Calculated properties

At the r2SCAN, on the structure from HSEsol level, Rb4LiSn8TeI3Cl16 (space group P1) shows a high-frequency dielectric constant calculated with r2SCAN of 4.05. At the r2SCAN, on the structure from HSEsol level, KInSb4 (space group Pnma) shows a high-frequency dielectric constant calculated with r2SCAN of 11.19. At the r2SCAN, on the structure from HSE06 level, ordered AgTa0.5Nb0.5O3 (space group R3) shows a high-frequency dielectric constant calculated with r2SCAN of 5.88. At the r2SCAN, on the structure from HSEsol level, P (space group Cmc2_1) shows a high-frequency dielectric constant calculated with r2SCAN of 7.56.